Calculations on ScAgO2 (P63/mmc, No. 194) (-0.5% biaxial strain in the (0001) plane) with PET-OMAD-S (machine-learned potential) yield an E_strained − E_unstrained of 0.494 meV per atom and a ⟨σ_∥⟩ (tension positive) of -1.180 GPa. Calculations on SrCrF6 (R-3m, No. 166) with SOGGA11 yield an enthalpy of formation of -2.87 eV per atom. Calculations on Sb2Se2Te (R3m, No. 160) (-3% uniaxial strain along [0001], other dimensions held) with r2SCAN+D3(BJ) yield an E_strained − E_unstrained of 3.554 meV per atom and a σ (uniaxial, tension positive) of -1.410 GPa. With PBEsol, we obtain for TiNi4Al5 (P4/mmm, No. 123) a K_0 of 158 GPa. With HSE06, we obtain for CaGa2Te4 (Cccm, No. 66) a calculated E_gap of 1.02 eV. Calculations on MnCo5 (P-62m) with HSE06 (remark: doubtful: it relaxed to a cell whose proportions differ from the given one's by over 8%) yield a density of electronic states g(E) within roughly 0.2 eV on either side of the Fermi level of 0.295 states/eV per atom, a spin polarization ratio near the Fermi energy of -24.01 % and a largest atomic spin magnetic moment of 4.031 μ_B. Calculations on Al3GaP2As2 (Amm2, No. 38) (-0.8% uniaxial strain along [100]) with r2SCAN+D3(BJ) yield an E_strained − E_unstrained of 0.565 meV per atom and a σ (uniaxial, tension positive) of -1.065 GPa. With r²SCAN, we obtain for B2 CoGa (Pm-3m) an a of 2.844 Å, a mass density of 9.287 g/cm³, an average distance from each atom to its closest neighbor of 2.463 Å, a minimum first-shell coordination distance d_min of Co of 2.463 Å and a longest Co–X distance (X = first-shell neighbor) of 2.463 Å. When CoGa (Pm-3m) is measured, a = 2.875 Å (B2). Calculations on Li3TaS3Te (R3m, No. 160) with LDA (remark: doubtful: it includes the strain energy of another functional's geometry) yield an enthalpy of formation of -1.05 eV per atom. With r²SCAN, we obtain for In5GaP6 (C222) a conduction-band effective mass of 0.08 m_e. With PBEsol, we obtain for CuMg2AlS4 (I-4, No. 82) (remark: without LO-TO splitting) a highest phonon wavenumber at q = 0 (without LO–TO splitting) of 434 1/cm. With LDA, we obtain for PbCdSn2Te4 (P2/m, No. 10) (-0.8% uniaxial strain along [001]) an E_strained − E_unstrained of 0.293 meV per atom and a σ (uniaxial, tension positive) of -0.378 GPa. With HSE06+BSE, we obtain for zinc-blende GaN (F-43m) (+1.2% shear strain between [110] and [001]) a n_BSE(589 nm) of 2.552. Experimentally, unstrained GaN (zincblende, F-43m) has a refractive index of 2.3 (at 1550 nm). With AM05, we obtain for ZnAl4As4S (R3m, No. 160) (+2.4% biaxial strain in the (0001) plane) an average volume per atom of 23.1 Å³/atom. Calculations on SrTiSb (I4/mmm) with PBEsol yield an average volume per atom of 26.7 Å³/atom. Calculations on Ag2TiSeTe2 (Cmc21, No. 36) with r²SCAN yield an average volume per atom of 29.4 Å³/atom. Calculations on InZrAg (P63/mmc, No. 194) with PET-MAD-S 1.6 (machine-learned potential) yield a G_VRH of 45.10 GPa, a Hill Young's modulus E_H of 116.5 GPa, a single-crystal elastic constant C11 of 170.1 GPa, a single-crystal elastic constant C12 of 64.38 GPa, a single-crystal elastic constant C13 of 62.62 GPa and a single-crystal elastic constant C33 of 126.9 GPa. With PBEsol, we obtain for KF3 (R-3m, No. 166) (remark: without LO-TO splitting) a highest phonon wavenumber at q = 0 (without LO–TO splitting) of 470 1/cm. With HSE06+D3, we obtain for Ca4Cl3FAt4 (I-42m, No. 121) (remark: without LO-TO splitting) a highest phonon wavenumber at q = 0 (without LO–TO splitting) of 286 1/cm. Calculations on wurtzite Si0.5Ge0.5 (P63mc, No. 186) with WC yield a calculated direct gap E_g,dir of 0.372 eV. With LAK, we obtain for Ca2SrBr6 (P-62m, No. 189) (remark: doubtful) a reciprocal of the direction-averaged inverse hole effective mass of 3.580 m_e. With MACE-MPA-0 (machine-learned potential), we obtain for NiZnTe (F-43m, No. 216) a polycrystalline longitudinal sound velocity of 3.858 km s⁻¹, a transverse sound velocity v_t of the polycrystalline aggregate of 1.858 km s⁻¹ and a Debye temperature Θ_D from the average sound velocity of 236.4 K. With PBEsol, we obtain for FePt2Ni (P4/mmm) (-0.75% uniaxial strain along [001]) a magnetic moment per atom of 1.17 Bohr magnetons per atom. Calculations on TaRuNiAl (F-43m) with PET-OMat-S (machine-learned potential) yield a K_0 of 206 GPa. With BEEF-vdW, we obtain for SrCa3Ag (Pm-3m, No. 221) a lowest Γ-point phonon frequency excluding acoustic modes (imaginary reported as negative) of 29.76 1/cm. Calculations on BaSrBiF (P4/nmm, No. 129) with SCAN+rVV10 yield a reciprocal of the direction-averaged inverse hole effective mass of 0.636 m_e. Calculations on BaMgPO4F (C2/c, No. 15) with r²SCAN yield an average volume per atom of 13.3 Å³/atom. With TPSS, we obtain for CsTaOBrCl3 (P1, No. 1) (remark: doubtful: it includes the strain energy of another functional's geometry) an enthalpy of formation of -1.81 eV per atom. With r²SCAN, we obtain for BaSiF6 (Fm-3m) (+4.5% biaxial strain in the (001) plane) (remark: without LO-TO splitting) a highest phonon wavenumber at q = 0 (without LO–TO splitting) of 702 1/cm. Calculations on NaCaLuH6 (P-6, No. 174) (-1.5% biaxial strain in the (0001) plane) with r2SCAN+SOC yield an E_strained − E_unstrained of 1.837 meV per atom and a ⟨σ_∥⟩ (tension positive) of -1.868 GPa. Calculations on ScPd2Ga2 (P-3m1) with r²SCAN yield a ρ_ab (phonon-limited, 300 K) of 21.39 uOhm cm, a phonon-limited resistivity along the c axis at room temperature of 8.044 uOhm cm, a λ_ep of 0.324 and an electron mean free path λ (300 K) of 11.56 nm. With PBEsol, we obtain for B3N2P (I-4m2, No. 119) a G_VRH of 253.2 GPa, a Hill Young's modulus E_H of 581.1 GPa, a single-crystal elastic constant C11 of 614.1 GPa, a single-crystal elastic constant C12 of 51.86 GPa and a single-crystal elastic constant C13 of 144.3 GPa.